Calculated properties

| Crystal | Space group | Method | Result | lab value |
|---|---|---|---|---|
| rhombohedral SnPbTe2 | R-3m | r2SCAN+rVV10 | density 7.31 g/cm³; energy above competing phases 5 meV/atom; cohesive energy 3.28 eV/atom | - |
| rhombohedral TbKO2 | R-3m | DFT (r2SCAN) | density 5.89 g/cm³; energy above competing phases -153 meV/atom | density = 5.79 g/cm³ (α-NaFeO2 type, powder, directly measured, not X-ray density) |
| orthorhombic Ga4PdMn | F222 | DFT (r2SCAN) | density 8.06 g/cm³; energy above competing phases 75 meV/atom; cohesive energy 3.36 eV/atom; states at Fermi level 0.21 per eV per atom | - |
| Mn3Co6Sn2As | Immm | DFT (r2SCAN) | density 9.08 g/cm³; energy above competing phases 5 meV/atom; cohesive energy 4.12 eV/atom; states at Fermi level 0.29 per eV per atom | - |
| monoclinic Bi2Au2AgK3 | C2/m | r2SCAN+rVV10 | density 7.09 g/cm³; cohesive energy 2.72 eV/atom | - |
| orthorhombic ZnCuKP4 | Fdd2 | DFT (PBE) | density 3.53 g/cm³; energy above competing phases 43 meV/atom; cohesive energy 3.05 eV/atom; states at Fermi level 0.08 per eV per atom | - |
| triclinic Na6Si2O7 (hexasodium disilicate) | P1 | DFT (r2SCAN) | density 2.67 g/cm³; cohesive energy 4.73 eV/atom | - |
| Cs3Li3As2 | P-62m | DFT (r2SCAN) | density 2.84 g/cm³; energy above competing phases 130 meV/atom; cohesive energy 2.08 eV/atom | - |